## α′-FeCo
PBEsol results
maximum spin magnetic moment on a single atom: 2.704 μB
measured: ordered moment = 2.9 μB (for Fe, ordered alloy, neutron diffraction and magnetometer)

## B1 PbS, (001) face, 8.8 Å film
PBE results
electron affinity χ: 3.50 eV
measured: PbS (Fm-3m): electron affinity = 4.6 eV (300 K)

## fcc Ir in #225, (001) face, 15.3 Å film
PBE results
N(E) within ~0.2 eV of E$_{F}$: 1.041 states/eV per atom

## cubic LiCaH$_{3}$ in #221
PBEsol results
remark: doubtful
average high-frequency dielectric constant: 5.470
long-wavelength index of refraction (isotropic average): 2.339